Simulation summary

r²SCAN predicts that V_O–H complex with a single H in low-density a-InGaZnO₄ (density 4.75 g/cm³) (net charge +1, bond lengths: H-Ga 1.69 Å, H-In 2.12/2.34 Å, closest H-O contact: 2.50 Å) (remark: a learned potential made the glass; this method's wavenumbers just missed their lab check) has a harmonic ν_max of H of 1449 cm^-1 and a net atomic charge of H from Bader analysis of -0.47 e.